{"compound": "CoGePtSi", "space_group": "Pmc21", "method": "PET-OMat-S (machine-learned potential)", "bulk modulus B [GPa]": 162}
{"compound": "Cd8Zn4Se3S5Te4", "space_group": "P1", "method": "Stillinger-Weber (force field)", "bulk modulus B [GPa]": 60}
{"compound": "Co-Ni-Cu compound Co2NiCu", "space_group": "I4/mmm", "method": "EAM (force field)", "bulk modulus B [GPa]": 168}
{"compound": "BaPbSn2O6", "space_group": "Fm-3m", "method": "LAK", "bulk modulus B [GPa]": 167}